{"formula": "Ba2PN3", "sg": "Cmce", "xc": "r2SCAN+rVV10", "volume per atom [Å^3/atom]": 16.5}
{"formula": "Ru₃Sn₄Sb₃", "sg": "Im3̄m", "xc": "r2SCAN+rVV10", "magnetic moment [μB per atom]": 0.00}